{"formula": "Ru (11-23) grain boundary with substitutional S at the tight site", "xc": "PET-MAD (a learned potential, grain ang: 16, relaxed ang: 12)", "ΔE_seg per defect [eV]": -0.573, "GB energy [J/m²]": 1.28, "grain boundary expansion [Å]": 0.858}
{"formula": "oxygen on a monolayer of Ru on Re(0001), after 1000 L of O2 at 350 K", "xc": "kinetic Monte Carlo on PET-MAD (a learned potential)", "Θ(O) [ML]": 0.91}
{"formula": "the insertion of SiCl2 into ClH2Si-Cl", "xc": "OrbMol (a learned potential, on PBE0 structures)", "E_bind of the complex [kJ/mol]": 14.24, "insertion barrier height [kJ/mol]": 47.81, "overall reaction energy [kJ/mol]": -124.29}
{"formula": "P for Si in plane 1 (site 6, with 4 Ti and 3 Si as neighbours) at a contact of amorphous Ti0.50Si0.50 on Si, wide sample 4", "xc": "r²SCAN (VASP, relaxed)", "segregation energy E_seg from the bulk [eV]": -0.819, "electron Schottky barrier shift Δφ_Bn [eV]": 0.00846, "ΔV on dopant incorporation [Å^3]": 0.725}
{"formula": "a Σ5(310) grain boundary in Mo with C in hole 1, in a 2-fold cell", "xc": "PET-MAD (a learned potential, grain ang: 18, relaxed ang: 13)", "ΔE_seg per defect [eV]": -2.30, "grain boundary expansion [Å]": 0.320}
{"formula": "a Σ3(111) grain boundary in W with H in hole 1", "xc": "r²SCAN (CP2K, on a learned potential's structure)", "RA [fΩ m²]": 1.415}
{"formula": "As for Ge in the film (site 24, with 7 Ti as neighbours) at a contact of amorphous Ti0.50(Si,Ge)0.50 on Si0.5Ge0.5, wide sample 6", "xc": "r2SCAN", "ΔV on dopant incorporation [Å^3]": 0.621, "residual energy (dopant removed) [eV]": 0.00095, "magnitude of the volume change remaining once the dopant is removed [Å^3]": 0.51}
{"formula": "arsenic jump along O–Si(IV)–S, with sulfur replacing oxygen, at the interface between Si(110) and SiO2 at a strain of -5.0% (site 20 of model E, Si–O–Si angles of 148° and 132°)", "xc": "r²SCAN (VASP, relaxed, arrangements: 3, spin orbit: False)", "defect formation energy E_form, taking the atom in crystalline silicon as the reference [eV]": 4.53, "reaction energy of the hop [eV]": -1.16}
{"formula": "Ru(10-11) GB with O_i at site 3", "xc": "PET-MAD (a learned potential)", "ΔE_seg per defect [eV]": -0.449, "GB energy [J/m²]": -0.147, "grain boundary expansion [Å]": 0.558}
{"formula": "Σ = 17 (410) CSL boundary in copper whose large-volume site is occupied by a substitutional sulfur impurity", "xc": "LDA (CP2K, unrelaxed, minimal basis)", "RA [fΩ m²]": 0.5452}
{"formula": "O on 2 ML Ir/Ru(0001) under -4.2% strain", "xc": "PET-MAD (a learned potential)", "adsorption energy of oxygen at a coverage of 1/4 ML [eV]": -2.70, "energy of adsorption of additional oxygen from 1/4 up to 1/2 monolayer coverage [eV]": -2.17, "adsorption energy E_ads of the O added between 1/2 and 1 ML [eV]": -0.325, "surface-normal vibrational wavenumber of O at 1/4 ML [cm⁻¹]": 575}
{"formula": "a Σ5(310) grain boundary in W with B in hole 1, in a 3-fold cell", "xc": "r2SCAN", "ΔE_seg per defect [eV]": -4.45, "grain boundary expansion [Å]": 0.379, "RA [fΩ m²]": 1.106}
{"formula": "a-Ti0.50(Si,Ge)0.50/Si0.5Ge0.5 interface with C replacing Ge at site 1 of the amorphous film (3 Ti and 3 Ge neighbours, sample 2)", "xc": "HSE06+SOC", "segregation energy E_seg from the bulk [eV]": -0.219, "electron Schottky barrier shift Δφ_Bn [eV]": 0.102}
{"formula": "a Σ13(134) grain boundary in Cu with its roomy atom taken out, in a 2-fold cell", "xc": "LDA (CP2K, on a learned potential's structure)", "RA [fΩ m²]": 0.1854}
{"formula": "oxygen on Al(111) at -4.8% strain", "xc": "the mean of r²SCAN and BEEF-vdW", "adsorption energy of oxygen at a coverage of 1/4 ML [eV]": -4.36, "energy of adsorption of additional oxygen from 1/4 up to 1/2 monolayer coverage [eV]": -4.33, "adsorption energy E_ads of the O added between 1/2 and 1 ML [eV]": -4.58, "work-function change Δφ at 1/4 monolayer [eV]": 0.07, "energy to exchange the top two layers with adsorbed oxygen [eV per atom]": 0.00}
{"formula": "oxygen on Ti(0001)", "xc": "r²SCAN (our DFT code)", "adsorption energy of oxygen at a coverage of 1/4 ML [eV]": -6.39, "surface-normal vibrational wavenumber of O at 1/4 ML [cm⁻¹]": 468}